Crystal, Symmetry, Case, Functional, Result
Sc3Y2N5 (scandium yttrium nitride), I4/mmm, -, PET-MAD-S 1.6 (machine-learned potential), compression modulus 164 GPa
Ta2CrC2 (tantalum chromium carbide), R-3m, spins alternating (0001) planes, DFT-LDA, magnetic moment per atom 0.00 Bohr magnetons per atom